CrAlF₆ (space group R-3, #148), Pb_Al, 1 in every 4 substituted / r2SCAN+rVV10 / net spin magnetic moment per cell: 11 μ_B / largest local magnetic moment (spin contribution): 2.546 μ_B
BeZn₄Te₅ (space group I-4, #82) / HSEsol / computed energy gap: 2.45 eV